Calculations on RuAl(110)/SiO$_2$(0001) coincidence interface (α-quartz, O-terminated), Ta on Ru site (minimum-energy site, areal solute density 1/1.26 nm⁻², commensurate 10:6 surface cells, θ = 0°, ε(SiO$_2$) = 1.1%, -1%) with r²SCAN (remark: an idealized interface, with no sites tried inside the SiO2; the partner has distorted; may not be fully relaxed; the host has moments that may be an artifact; the interface was relaxed in a higher electronic state) yield a r$_{min}$(Ta–Ru) measured from the solute of 2.48 Å, a r$_{min}$(Ta–Al) measured from the solute of 2.95 Å, a QTAIM charge of the Ta solute of 1.38 e and a V$_{Vor}$(Ta solute) of 15.0 Å³.
Calculations on an In atom (bonded to 5 O; 3.94 Å from the defect) at interstitial H (charge +1; as a hydroxyl; nearest metals In at 2.6 Å, In at 2.6 Å, In at 2.9 Å, In at 3.4 Å and In at 3.5 Å) in a-In-Zn-O (cation ratio In:Zn = 2:1) with r²SCAN (remark: such values missed their lab check, which had only other elements; a learned potential made the glass) yield an indium-115 quadrupolar coupling C_Q of -156 MHz and an asymmetry η$_Q$ of the quadrupole coupling tensor of 0.36.
Calculations on interstitial O near the interface of SiO2 on 4H-SiC(11-20) (7.4 Å into the 4H-SiC from interface 2, bonded to 1 C + 1 Si at charge 0, bonded to 4 Si at charge -2) with HSE (remark: one site in one model; a metastable level; this method missed its lab check; includes rebonding) yield a mass-weighted displacement ΔQ between charge states -1 and -2 of 10.5 amu^½ Å.
With HSE, we obtain for Ga on Sn's site next to interstitial H in rutile SnO2 [P42/mnm] (charge +1, spin 1/2, about C1 symmetry, nucleus: Sn with 6 O at 2.06 to 2.07 Å, 4.77 Å from the atom with the most spin) (remark: the isotropic part lacks core polarization) a smallest-magnitude principal value of the ¹¹⁹Sn hyperfine tensor of 12.3 MHz, a principal ¹¹⁹Sn hyperfine coupling constant of intermediate magnitude of 14.7 MHz and a largest-magnitude principal value of the ¹¹⁹Sn hyperfine tensor of 14.8 MHz.
Calculations on the aqueous cleavage of the Ge-O bond of GeH3-OH by HF with H3O⁺ (3 further explicit waters, etchant at 1 mol/L, its parts already together, associative path) with DLPNO-CCSD(T)/CBS//B3LYP-D4 plus ωB97M-V/SMD solvation (remark: this method missed its lab check) yield a ΔG of the reactant complex vs. separated reactants (25 °C) of 9.4 kJ/mol.
Calculations on MgZnO2 (Pmc21) with Nb on 3.12% of the Mg sites (6.6×10²⁰ cm⁻³) (ordered alloy, periodic array of neutral dopants, at the undoped r2SCAN lattice, no spin-orbit coupling) with r²SCAN (remark: the same calculation in HSE06 missed its lab check) yield a calculated doping-induced change in the separation of the host-like conduction and valence band edges of -0.026 eV.
Calculations on the reaction Be (adatom) + Ga (top layer) → Be (top layer) + Ga (adatom) (incorporation of an adatom) on clean GaP(110) (1.25 nm² cell) with rev-vdW-DF2//r2SCAN+rVV10 (remark: not checked against measurements) yield an incorporation energy, negative if favourable of -1.35 eV.
Calculations on interstitial Zr in monoclinic ZrO2 [P21/c] (net spin 1 μB at charge +3 and 0 μB at charge +2) with r²SCAN (remark: the host also self-traps holes; such values missed their lab check) yield a free-to-bound emission linewidth at 0 K (hole capture in charge state +2) of 0.45 eV.
With finite-field PBEsol, we obtain for those unreacted O-H bonds that were held in place (5 per cell) around the step O-SiMe3* + MgCp2 → O-Mg(C5H5)* + Si(C5H5)Me3 (earlier: SiMe3(NMe2) binds at O-H and loses NMe2 as HNMe2) on OH-terminated α-cristobalite SiO$_2$(101) with 4.9 single Si-OH groups per nm² (1.6 nm² surface cell) (remark: not checked against measurements; each bond is taken as a local mode) a combined infrared band strength of their stretches prior to the step, for polarisation normal to the surface of 32 km/mol.
Calculations on the Ga-vacancy pair (GaZn–VZn) in wurtzite zinc monoxide (net magnetization 2 μB (q = +1), 1 μB (q = 0)) with HSE (remark: such energies were too low in their lab check) yield a vertical optical emission energy, conduction band to defect, charge +1 before capture of 1.35 eV and an E$_{abs}$ for hole photoemission to the valence band from q = +1 (vertical) of 1.19 eV.
Calculations on the intermediate (IM) on the aqueous-phase pathway for Sn–O bond breaking by H$_3$PO$_4$ in the Sn(OH)$_2$F-OSn(OH)$_3$ cluster model of SnO$_2$ (3 further explicit waters, etchant at 1 mol/L, a path on which the metal first binds the new group; at this point: with the bond whole and a new group other than water on the metal) with B3LYP-D4/C-PCM yield a Sn(central)–O(leaving) bond length of 2.122 Å.
Calculations on H interstitial near the interface between HfO$_2$ and Ga-terminated GaAs(001) (2.5 Å into the GaAs from interface 2, the lower cation-terminated (001) face of GaAs against HfO2, bonded to 1 As at charge +1, bonded to 1 Ga at charge -1) with HISS (remark: one site in one model; its depth differs with its charge; the same calculation in HSE06 missed its lab check) yield a Hubbard U of the defect level, U_eff, with q = 0 as the middle charge state of -0.32 eV.